According to r²SCAN+rVV10, hexagonal Cs<sub>2</sub>ThO<sub>3</sub> (space group P6<sub>3</sub>/mcm) has a density of 6.92 g/cm³, an energy above competing phases of -21 meV/atom and a cohesive energy of 5.49 eV/atom. In the lab, Cs2ThO3 (cubic) shows a density of 6.349 g/cm³ (theoretical (X-ray) density).
According to PBE, Na2PbO3 (space group C2/m) has a density of 6.09 g/cm³, an energy above competing phases of -131 meV/atom and a cohesive energy of 3.73 eV/atom.
According to r2SCAN, U3Pt7 (space group I4/mmm) has a density of 18.18 g/cm³, an energy above competing phases of 8 meV/atom, a cohesive energy of 6.54 eV/atom and a states at Fermi level of 0.75 per eV per atom.
According to r²SCAN+U, tetragonal RbCoO<sub>2</sub> (space group P4<sub>2</sub>/m) has a density of 4.21 g/cm³ and an energy above competing phases of 81 meV/atom. Experimentally, RbCoO2 (orthorhombic, Pbca) has a density of 4.46 g/cm³ (powder, directly measured, not X-ray density).